Computed values

compound; case; method; remark; result
AlN(0001), with NH2 on three in four of the top Al atoms and NH3 on the rest; reaction N-H* + HfCp2Me2 → N-Hf(C5H5)Me2* + CpH (HfCp2Me2 = bis(cyclopentadienyl)dimethylhafnium), 1.00 nm² cell, gas at 10 Pa; transition-state theory on optB88-vdW//r²SCAN+rVV10; "r2SCAN+rVV10 missed its lab check on sticking probabilities; crowded by its periodic images; other bonds change too; the polar slab has an unscreened field"; "base-10 logarithm of the per-site net rate in s⁻¹ at 150 °C, assuming no competing reactions -21.4; base-10 logarithm of the per-site net rate in s⁻¹ at 250 °C, assuming no competing reactions -17.6; base-10 logarithm of the per-site net rate in s⁻¹ at 350 °C, assuming no competing reactions -15.1; base-10 logarithm of the per-site net rate in s⁻¹ at 450 °C, assuming no competing reactions -13.2"
gaseous WCl5(NEtMe); name: pentachloro(ethylmethylamido)tungsten; ωB97M-V//ωB97X-D3(BJ); -; E(anion, optimized) − E(anion, neutral geometry) -0.22 eV
B2 on Al/Ni-terminated NiAl(110); -; rev-vdW-DF2; the surface itself rearranges; "nearest surface Ni distance from adsorbate B 1.92 Å; nearest surface Al distance from adsorbate B 2.08 Å; B–B bond length in the adsorbate 1.68 Å"
B2H6 adsorbed on bare Cu(111); coverage 1.14 per nm², intact; r²SCAN+rVV10; -; "deformation energy of the substrate 0.02 eV; adsorbate contribution to the deformation energy 0.03 eV; interaction energy of the deformed adsorbate and surface -0.34 eV; non-local dispersion part of the adsorption energy -0.22 eV"
wurtzite Al0.67Sc0.33N with Ga on 33.3% of the cation sites; stress-free, one quasi-random Sc16Al16Ga16N48 cell, lowest unconstrained path found for polarization reversal in 48 formula units; r2SCAN; not checked against measurements; transition-state energy for polarization switching, relative to the initial polar state 70.4 meV per formula unit
the intermediate in the aqueous cleavage of the Sc-O bond of Sc(OH)F(H2O)-OSc(OH)2(H2O) (a cluster model of Sc2O3) by HF with H3O⁺; "3 further explicit waters, etchant at 1 mol/L, its parts already together, a path on which the metal first binds the new group; at this point: with the bond whole and a new group other than water on the metal"; B3LYP-D4/C-PCM; -; distance between the central Sc and the leaving O 2.136 Å
a 5-atom Sb cluster on Mo(110); lowest heaped or upright form; r²SCAN+rVV10; -; "shortest intracluster Sb–Sb distance 2.68 Å; min. distance to a surface molybdenum atom 2.60 Å; Bader net charge on the supported cluster (positive = electron-deficient) -0.92 e; net Hirshfeld spin moment of the cluster 0.0 μB; E_adh, frozen free-cluster reference (positive = bound) 9.56 eV"
O interstitial in an Pt(111)/amorphous SiO2/Pt(111) stack; located in the electrode at a distance of 3.9 Å from interface #1, areal concentration 9.9×10¹³ cm⁻²; r2SCAN; "one site in one model; includes a wider rearrangement of the stack; not checked against measurements"; formation energy at the Fermi energy of the electrode, using the O2 molecule as the chemical potential reference 0.76 eV